DFT results

InAl2BP4 (R3m), neutral O interstitial, 32-atom cell, from the pure elements
functional: GGA-PBEsol
energy of formation: -3.69 eV

TaNb2Mo5 (I4/mmm), neutral Mo vacancy (next to 2 Mo, 4 Nb and 2 Ta), 32-atom cell, from the pure elements
functional: PET-MAD-S 1.6 (machine-learned potential)
energy of formation: 2.55 eV

TaNb6MoC4 (P3m1), neutral Ta-on-Mo antisite, 48-atom cell, from the pure elements
functional: r²SCAN
energy of formation: -0.75 eV

hexagonal Ti₆TaSiC₄ (P6̄m2), neutral C vacancy defect (site 1 of 2), 48-atom host supercell, chemical potentials taken from the elemental phases
functional: LDA
remark: doubtful: it includes the strain energy of another functional's geometry
energy of formation: 2.42 eV

hexagonal LaScO₃ (P6̄m2), neutral La vacancy defect, 45-atom host supercell, chemical potentials taken from the elemental phases
functional: SevenNet-l3i5 (machine-learned potential)
energy of formation: 7.32 eV

Ba3RuCu2O9 (P-3m1), neutral O vacancy (next to 2 Cu), 30-atom cell, from the pure elements
functional: HSE06
remark: doubtful: it includes the strain energy of another functional's geometry
energy of formation: -1.94 eV

tetragonal CaFeSn₃ (I4mm), neutral Fe vacancy defect, 25-atom host supercell, chemical potentials taken from the elemental phases
functional: r²SCAN
energy of formation: -0.32 eV

Hg3ZnS4 (P-43m), neutral Hg vacancy, 32-atom cell, from the pure elements
functional: r²SCAN
energy of formation: 2.66 eV

monoclinic TaRu₃ (C2/m), neutral Ta vacancy defect, 32-atom simulation cell, Ta-rich chemical potentials
functional: SCAN+rVV10
remark: doubtful: it includes the strain energy of another functional's geometry
energy of formation: 4.84 eV

In4Al4P3As5 (Cm), neutral As-on-Al antisite (next to 2 As and 2 P), 32-atom cell, from the pure elements
functional: r²SCAN
energy of formation: 2.71 eV

tetragonal Ta₃WMo₄ (P4/mmm), neutral Ta antisite on the Mo site (8-fold site), 32-atom host supercell, chemical potentials taken from the elemental phases
functional: r2SCAN-L
remark: doubtful: it includes the strain energy of another functional's geometry
energy of formation: 0.50 eV

tetragonal Bi₃O₄Br (P4/mmm), neutral Bi self-interstitial, 32-atom host supercell, chemical potentials taken from the elemental phases
functional: r²SCAN
energy of formation: 5.57 eV